Computed values

trigonal titanium aluminum nitride Ti₆Al₂N(10-11) slab in P-3m1, top layer 2 Ti, then TiAl by DFT-r2SCAN -> isotropic part of the surface stress tensor (positive for tension) 0.7 N/m
Gd2WO6 in P212121 by DFT-r2SCAN -> mean atomic volume 13 Å^3/atom